## β-SiC, substitutional Ga impurity at the C site, charge +2, 3 unpaired electrons
HSE06 (partly with r²SCAN force constants) + T-matrix results
remark: not checked against measurements; the defect's scattering is probably a little low; a weak resonance can come from the cell's size; leaves out scattering by the defect's spin or reorientation; from a small supercell, whose images affect the defect strongly
frequency of resonant phonon scattering: 4.1 THz